DFT results

Ta2SbO7F (Cmmm) was studied in SevenNet-0+D3(BJ) (machine-learned potential), where its arithmetic mean of the Voigt and Reuss shear moduli equals 109.1 GPa, its E_VRH equals 280.2 GPa, its highest zone-center phonon frequency of the computed cell equals 828.5 cm-1, its Poisson's ratio (Voigt–Reuss–Hill average) equals 0.284, its isotropic aggregate VP equals 6.923 km s⁻¹ and its polycrystalline shear wave velocity equals 3.801 km s⁻¹. Within MACE-MPA-0+D3(BJ) (machine-learned potential), BaSrCu2O3 (P-1) is found to have an arithmetic mean of the Voigt and Reuss shear moduli of 17.74 GPa, an E_VRH of 47.62 GPa, a highest zone-center phonon frequency of the computed cell of 744.2 cm-1, a mixing energy relative to Ba2Cu2O3 and Sr2Cu2O3 in the C2/m structure of 12.42 meV/atom, a Poisson's ratio (Voigt–Reuss–Hill average) of 0.342 and an isotropic aggregate VP of 3.916 km s⁻¹. Within EAM (force field), Cu2Pd8Pt (C2/m) is found to have an arithmetic mean of the Voigt and Reuss shear moduli of 53.37 GPa, an E_VRH of 145.7 GPa, a highest zone-center phonon frequency of the computed cell of 212.2 cm-1, a Poisson's ratio (Voigt–Reuss–Hill average) of 0.365, an isotropic aggregate VP of 4.496 km s⁻¹ and a polycrystalline shear wave velocity of 2.073 km s⁻¹. Within GFN1-xTB (tight binding), Sn2Ge7Si3 (Cm) is found to have an arithmetic mean of the Voigt and Reuss shear moduli of 31.03 GPa, an E_VRH of 80.43 GPa, a Poisson's ratio (Voigt–Reuss–Hill average) of 0.296 and an empirically estimated Vickers hardness of 4.685 GPa. Sr2CrNbO6 (Fm-3m) was studied in DFT (r2SCAN) (remark: not the ground state), where its arithmetic mean of the Voigt and Reuss shear moduli equals 111.1 GPa, its E_VRH equals 277.1 GPa, its C11 equals 353.9 GPa, its C12 equals 97.28 GPa, its C44 equals 100.9 GPa and its maximum atom-resolved spin moment equals 2.749 Bohr magnetons. Fe3Pt (I4/mmm) was studied in MEAM (force field), where its arithmetic mean of the Voigt and Reuss shear moduli equals 55.38 GPa, its E_VRH equals 152.2 GPa, its C11 equals 237.9 GPa, its C12 equals 187.4 GPa, its C13 equals 183.4 GPa and its C33 equals 235.8 GPa. Within SevenNet-l3i5 (machine-learned potential), ordered CaTa1.5Nb0.5Ru3 (I4mm) is found to have an arithmetic mean of the Voigt and Reuss shear moduli of 41.96 GPa, an E_VRH of 114.0 GPa, a highest zone-center phonon frequency of the computed cell of 227.7 cm-1, a mixing energy relative to CaNb2Ru3 and CaTa2Ru3 in the P4/mmm structure of -3.201 meV/atom, a Poisson's ratio (Voigt–Reuss–Hill average) of 0.359 and an isotropic aggregate VP of 4.259 km s⁻¹. TiNbMnRu (P4mm) was studied in PET-OMat-S (machine-learned potential), where its arithmetic mean of the Voigt and Reuss shear moduli equals 90.45 GPa, its E_VRH equals 236.2 GPa, its C11 equals 367.9 GPa, its C12 equals 110.4 GPa, its C13 equals 122.5 GPa and its C33 equals 378.9 GPa. Y4Co2NiGa (Pmm2) was studied in PET-OMat-S (machine-learned potential), where its arithmetic mean of the Voigt and Reuss shear moduli equals 23.78 GPa, its E_VRH equals 64.27 GPa, its highest zone-center phonon frequency of the computed cell equals 224.2 cm-1, its mixing energy relative to Y4Co3Ga and Y4Ni3Ga in the Pmm2 structure equals 5.005 meV/atom, its Poisson's ratio (Voigt–Reuss–Hill average) equals 0.351 and its isotropic aggregate VP equals 4.173 km s⁻¹. Within MACE-MPA-0 (machine-learned potential), Cr2AuSe4 (Fd-3m) is found to have an arithmetic mean of the Voigt and Reuss shear moduli of 6.32 GPa, an E_VRH of 18.31 GPa, a C11 of 61.40 GPa, a C12 of 59.74 GPa, a C44 of 17.26 GPa and a Poisson's ratio (Voigt–Reuss–Hill average) of 0.449. Co6PdPtNi (Cm) was studied in PET-OMat-S (machine-learned potential), where its arithmetic mean of the Voigt and Reuss shear moduli equals 84.92 GPa, its E_VRH equals 217.4 GPa, its highest zone-center phonon frequency of the computed cell equals 249.8 cm-1, its mixing energy relative to Co6Pt2Ni and Co6Pd2Ni in the C2/m structure equals -0.837 meV/atom, its Poisson's ratio (Voigt–Reuss–Hill average) equals 0.280 and its isotropic aggregate VP equals 5.028 km s⁻¹. ZrInSn (Cmcm) was studied in MACE-MPA-0 (machine-learned potential), where its arithmetic mean of the Voigt and Reuss shear moduli equals 47.39 GPa, its E_VRH equals 120.6 GPa, its Poisson's ratio (Voigt–Reuss–Hill average) equals 0.272, its isotropic aggregate VP equals 4.398 km s⁻¹, its polycrystalline shear wave velocity equals 2.459 km s⁻¹ and its Debye temperature from elastic constants equals 286.9 K. CsRu2As2 (I4/mmm) was studied in SevenNet-0 (machine-learned potential), where its arithmetic mean of the Voigt and Reuss shear moduli equals 15.63 GPa, its E_VRH equals 41.15 GPa, its C11 equals 79.10 GPa, its C12 equals 42.02 GPa, its C13 equals 20.69 GPa and its C33 equals 40.90 GPa. Within SevenNet-l3i5 (machine-learned potential), Zr4Ti2Ge3 (Amm2) is found to have an arithmetic mean of the Voigt and Reuss shear moduli of 33.76 GPa, an E_VRH of 92.22 GPa, a highest zone-center phonon frequency of the computed cell of 259.9 cm-1, a mixing energy relative to Zr2Ge and Ti2Ge in the P-62m structure of 94.66 meV/atom, a Poisson's ratio (Voigt–Reuss–Hill average) of 0.366 and an isotropic aggregate VP of 4.967 km s⁻¹. Mn3BeSe4 (P-43m) was studied in SevenNet-l3i5 (machine-learned potential) (remark: not the ground state), where its arithmetic mean of the Voigt and Reuss shear moduli equals 14.65 GPa, its E_VRH equals 40.90 GPa, its highest zone-center phonon frequency of the computed cell equals 399.6 cm-1, its mixing energy relative to BeSe and MnSe in the F-43m structure equals 6.532 meV/atom, its Poisson's ratio (Voigt–Reuss–Hill average) equals 0.396 and its isotropic aggregate VP equals 4.469 km s⁻¹. Ca6Si2NF (Fm-3m) was studied in DFT (LDA), where its arithmetic mean of the Voigt and Reuss shear moduli equals 49.37 GPa, its E_VRH equals 116.7 GPa, its C11 equals 131.9 GPa, its C12 equals 25.53 GPa, its C44 equals 46.99 GPa and its highest zone-center phonon frequency of the computed cell equals 486.0 cm-1. Within MACE-MPA-0+D3(BJ) (machine-learned potential), HfZrMoO6 (Cm) is found to have an arithmetic mean of the Voigt and Reuss shear moduli of 88.16 GPa, an E_VRH of 231.5 GPa, a highest zone-center phonon frequency of the computed cell of 724.5 cm-1, a Poisson's ratio (Voigt–Reuss–Hill average) of 0.313, an isotropic aggregate VP of 6.622 km s⁻¹ and a polycrystalline shear wave velocity of 3.454 km s⁻¹. Within DFT (PBEsol), Ti3FeRu5Si3 (Imm2) is found to have an arithmetic mean of the Voigt and Reuss shear moduli of 140.4 GPa, an E_VRH of 357.6 GPa, a highest zone-center phonon frequency of the computed cell of 377.1 cm-1, a mixing energy relative to TiFe2Si and TiRu2Si in the Fm-3m structure of 18.23 meV/atom, a Poisson's ratio (Voigt–Reuss–Hill average) of 0.273 and an isotropic aggregate VP of 7.261 km s⁻¹. Ti5MoMn6 (Immm) was studied in PET-OMat-S (machine-learned potential), where its arithmetic mean of the Voigt and Reuss shear moduli equals 69.18 GPa, its E_VRH equals 183.6 GPa, its Poisson's ratio (Voigt–Reuss–Hill average) equals 0.327, its isotropic aggregate VP equals 6.213 km s⁻¹, its polycrystalline shear wave velocity equals 3.152 km s⁻¹ and its Debye temperature from elastic constants equals 444.9 K. Li2BaAsP (Fmm2) was studied in PET-OMAD-S (machine-learned potential), where its arithmetic mean of the Voigt and Reuss shear moduli equals 38.28 GPa, its E_VRH equals 89.34 GPa, its mixing energy relative to Li2BaAs2 and Li2BaP2 in the I4/mmm structure equals 7.799 meV/atom, its Poisson's ratio (Voigt–Reuss–Hill average) equals 0.167, its isotropic aggregate VP equals 4.780 km s⁻¹ and its polycrystalline shear wave velocity equals 3.023 km s⁻¹. Within PET-OMat-S (machine-learned potential), BaRh2In (R-3m) is found to have an arithmetic mean of the Voigt and Reuss shear moduli of 22.31 GPa, an E_VRH of 59.44 GPa, a C11 of 145.1 GPa, a C12 of 75.79 GPa, a C13 of 18.17 GPa and a C33 of 73.65 GPa. ordered Ba0.5Sr0.5AgAuSnSe4 (P2) was studied in PET-OMat-S (machine-learned potential), where its arithmetic mean of the Voigt and Reuss shear moduli equals 6.44 GPa, its E_VRH equals 17.83 GPa, its highest zone-center phonon frequency of the computed cell equals 228.1 cm-1, its mixing energy relative to BaAgAuSnSe4 and SrAgAuSnSe4 in the C2 structure equals 0.971 meV/atom, its Poisson's ratio (Voigt–Reuss–Hill average) equals 0.384 and its isotropic aggregate VP equals 2.381 km s⁻¹. Within PET-OMAD-S (machine-learned potential), TaWAu (P4/nmm) is found to have an arithmetic mean of the Voigt and Reuss shear moduli of 81.11 GPa, an E_VRH of 218.2 GPa, a C11 of 313.2 GPa, a C12 of 219.2 GPa, a C13 of 186.1 GPa and a C33 of 310.0 GPa. SrCa5HfO8 (Immm) was studied in MACE-MPA-0 (machine-learned potential), where its arithmetic mean of the Voigt and Reuss shear moduli equals 65.46 GPa, its E_VRH equals 161.1 GPa, its highest zone-center phonon frequency of the computed cell equals 586.6 cm-1, its mixing energy relative to Sr6HfO8 and Ca6HfO8 in the Fm-3m structure equals 14.24 meV/atom, its Poisson's ratio (Voigt–Reuss–Hill average) equals 0.231 and its isotropic aggregate VP equals 6.587 km s⁻¹.